Computed values

CuPd3O (space group Pm-3m, #221) by WC → Poisson's ratio (Hill) 0.434, longitudinal acoustic velocity (polycrystalline average) 4.532 km/s, v_t (polycrystal) 1.551 km/s, elastic-constant Debye temperature T_D 219.9 K
cubic perovskite potassium magnesium chloride by r²SCAN → Poisson's ratio (Hill) 0.252, longitudinal acoustic velocity (polycrystalline average) 5.288 km/s, v_t (polycrystal) 3.045 km/s, elastic-constant Debye temperature T_D 346.6 K
Cr3Si-type RhNb3 by PBEsol → Poisson's ratio (Hill) 0.316, longitudinal acoustic velocity (polycrystalline average) 6.002 km/s, v_t (polycrystal) 3.113 km/s, elastic-constant Debye temperature T_D 406.5 K
Ca2C (space group Fm-3m) by optB86b-vdW → Poisson's ratio (Hill) 0.271, longitudinal acoustic velocity (polycrystalline average) 6.249 km/s, v_t (polycrystal) 3.501 km/s, elastic-constant Debye temperature T_D 426.7 K
MoTiBa2O6 (space group Fm-3m, #225) by PBEsol → Poisson's ratio (Hill) 0.257, longitudinal acoustic velocity (polycrystalline average) 7.008 km/s, v_t (polycrystal) 4.009 km/s, elastic-constant Debye temperature T_D 568.0 K
copper thiophosphate (space group P-43m, #215) by GAM → Poisson's ratio (Hill) 0.299, longitudinal acoustic velocity (polycrystalline average) 4.848 km/s, v_t (polycrystal) 2.595 km/s, elastic-constant Debye temperature T_D 326.9 K
BiBaS3 (space group Pm-3m, #221) by HSE06 → Poisson's ratio (Hill) 0.278, longitudinal acoustic velocity (polycrystalline average) 4.278 km/s, v_t (polycrystal) 2.374 km/s, elastic-constant Debye temperature T_D 259.2 K
InNaCs2Br6 (space group Fm-3m, #225) by PBEsol → Poisson's ratio (Hill) 0.279, longitudinal acoustic velocity (polycrystalline average) 2.692 km/s, v_t (polycrystal) 1.490 km/s, elastic-constant Debye temperature T_D 152.6 K
Ir4ScMg (space group F-43m, #216) by r²SCAN → Poisson's ratio (Hill) 0.332, longitudinal acoustic velocity (polycrystalline average) 4.919 km/s, v_t (polycrystal) 2.469 km/s, elastic-constant Debye temperature T_D 323.6 K
TlHg2La (space group Fm-3m, #225) by LDA → Poisson's ratio (Hill) 0.403, longitudinal acoustic velocity (polycrystalline average) 2.639 km/s, v_t (polycrystal) 1.065 km/s, elastic-constant Debye temperature T_D 122.8 K
WMg6 (space group Fm-3m) by PBEsol → Poisson's ratio (Hill) 0.293, longitudinal acoustic velocity (polycrystalline average) 5.032 km/s, v_t (polycrystal) 2.721 km/s, elastic-constant Debye temperature T_D 324.8 K
AlSr3 (space group P4/mmm, #123) by r²SCAN (remark: doubtful) → Poisson's ratio (Hill) 0.236
Sr2CuSb (space group Fm-3m), on the lattice of Sr2AuSb by WC → Poisson's ratio (Hill) 0.238, longitudinal acoustic velocity (polycrystalline average) 3.607 km/s, v_t (polycrystal) 2.115 km/s, elastic-constant Debye temperature T_D 226.3 K
PbPdTi (space group F-43m, #216) by HSE06 → Poisson's ratio (Hill) 0.346, longitudinal acoustic velocity (polycrystalline average) 4.274 km/s, v_t (polycrystal) 2.075 km/s, elastic-constant Debye temperature T_D 254.6 K
BiHf (space group P213, #198) by HSE06 → Poisson's ratio (Hill) 0.285, longitudinal acoustic velocity (polycrystalline average) 3.591 km/s, v_t (polycrystal) 1.970 km/s, elastic-constant Debye temperature T_D 227.6 K
MnRhCoGe (space group F-43m) by LDA → Poisson's ratio (Hill) 0.350, longitudinal acoustic velocity (polycrystalline average) 5.881 km/s, v_t (polycrystal) 2.825 km/s, elastic-constant Debye temperature T_D 411.4 K